With HSE06, we obtain for Mg on Ga's site with added H near the interface of SiO2 on the polar faces of GaN (d = 3.5 Å into GaN, interface 1: Ga-polar GaN(0001)/SiO2) (remark: one site in one model; not checked against measurements) a passivation reaction energy (negative if exothermic) exchanging atoms with H2 molecules (Fermi level at mid-gap of GaN) of -0.16 eV.